Computed values

According to HISS, tetragonal RbLi₄AsI₂ (P4/mmm, No. 123) has a calculated HISS band gap of 2.62 eV and an offset of the lowest direct gap above the band gap calculated with HISS of 0.38 eV. At the HISS level, monoclinic Ba₂Ag₄Se₅ (C2/m, No. 12) shows a calculated HISS band gap of 1.87 eV and an offset of the lowest direct gap above the band gap calculated with HISS of 0.00 eV. According to HISS, hexagonal Zn₃Be₁₀S₁₃ (P6₃, No. 173) has a calculated HISS band gap of 5.27 eV and an offset of the lowest direct gap above the band gap calculated with HISS of 0.24 eV. According to HISS, monoclinic Li₄Ca₃Si₂N₆ (C2/c, No. 15) has a calculated HISS band gap of 4.64 eV and an offset of the lowest direct gap above the band gap calculated with HISS of 0.00 eV. At the HISS level, Ba3GaSe5 (C2/m) shows a calculated HISS band gap of 1.65 eV and an offset of the lowest direct gap above the band gap calculated with HISS of 0.17 eV. At the HISS level, tetragonal Mg₂ZnO₃ (I4/mmm, No. 139) shows a calculated HISS band gap of 5.40 eV and an offset of the lowest direct gap above the band gap calculated with HISS of 0.97 eV. According to HISS, B3ON2F (Pnma) has a calculated HISS band gap of 7.21 eV and an offset of the lowest direct gap above the band gap calculated with HISS of 0.25 eV. According to HISS, monoclinic Na₂BeSiSe₄ (C2, No. 5) has a calculated HISS band gap of 4.15 eV and an offset of the lowest direct gap above the band gap calculated with HISS of 0.00 eV. At the HISS level, cubic ordered Mg₀.₇₅Zn₀.₂₅O (Pm-3m, No. 221) shows a calculated HISS band gap of 5.28 eV and an offset of the lowest direct gap above the band gap calculated with HISS of 1.19 eV. According to HISS, orthorhombic Ba₂LuZrHO₅ (Pmc2₁, No. 26) has a calculated HISS band gap of 5.26 eV and an offset of the lowest direct gap above the band gap calculated with HISS of 0.17 eV. At the HISS level, tetragonal LaAgOSe (P4/nmm, No. 129) shows a calculated HISS band gap of 2.60 eV and an offset of the lowest direct gap above the band gap calculated with HISS of 0.00 eV. According to HISS, triclinic CsTeOF₅ (P1, No. 1) has a calculated HISS band gap of 6.04 eV and an offset of the lowest direct gap above the band gap calculated with HISS of 0.03 eV. According to HISS, orthorhombic Mg₃₁SnTe₂₄S₈ (Cmm2, No. 35) has a calculated HISS band gap of 1.54 eV. According to HISS, rhombohedral LiCaMg₃N₃ (R3m, No. 160) has a calculated HISS band gap of 4.09 eV and an offset of the lowest direct gap above the band gap calculated with HISS of 0.00 eV. According to HISS, triclinic Ca₂Cd₁₅Al₂Si₆O₃₂ (P-1, No. 2) has a calculated HISS band gap of 4.01 eV. At the HISS level, tetragonal Mg₇Zn₅O₁₂ (P4/mmm, No. 123) shows a calculated HISS band gap of 4.79 eV and an offset of the lowest direct gap above the band gap calculated with HISS of 1.26 eV. At the HISS level, orthorhombic cadmium orthosilicate (Cd₂SiO₄) (Pnma, No. 62) shows a calculated HISS band gap of 4.30 eV and an offset of the lowest direct gap above the band gap calculated with HISS of 0.00 eV. At the HISS level, Cd3O2S (Cc) shows a calculated HISS band gap of 1.76 eV and an offset of the lowest direct gap above the band gap calculated with HISS of 0.00 eV. At the HISS level, tetragonal Li₂ZnS₂ (P4₂/nmc, No. 137) shows a calculated HISS band gap of 4.23 eV and an offset of the lowest direct gap above the band gap calculated with HISS of 0.00 eV. According to HISS, trigonal CaMgBe₄N₄ (P-3m1, No. 164) has a calculated HISS band gap of 3.56 eV and an offset of the lowest direct gap above the band gap calculated with HISS of 1.19 eV. According to HISS, CdAs2O6 (P63/mcm) has a calculated HISS band gap of 5.36 eV and an offset of the lowest direct gap above the band gap calculated with HISS of 0.04 eV. According to HISS, monoclinic LiCaYMg₃N₄ (Pc, No. 7) has a calculated HISS band gap of 3.96 eV and an offset of the lowest direct gap above the band gap calculated with HISS of 0.00 eV. At the HISS level, monoclinic Ga₇BN₈ (Cm, No. 8) shows a calculated HISS band gap of 4.22 eV. According to HISS, trigonal Mg₃Be₁₂Al₂N₁₂ (P-31m, No. 162) has a calculated HISS band gap of 6.34 eV.